Computed values

crystal, space group, case, method, result
Mo2Se3Te, P3m1, P3m1 order with 15% unlike pairs, PET-OMat-S+D3(BJ) (machine-learned potential), formation energy per atom -0.56 eV/atom
La2NiSiO6, P4/mmm, at 6 GPa, rev-vdW-DF2, "near-Fermi-level density of states (DOS, window half-width ≈ 0.2 eV) 0.158 states/eV per atom; spin polarization ratio near the Fermi energy -58.60 %; maximum local spin moment 0.441 μ_B"
NiRu2Co, P-6m2, on the lattice of MoRu2Co, GGA-PBEsol, calculated band gap Eg 0.00 eV
tetragonal Pb6SnSe7, I4/mmm, +1% [001] uniaxial strain, GFN1-xTB (tight binding), V/N 25.7 Å^3/atom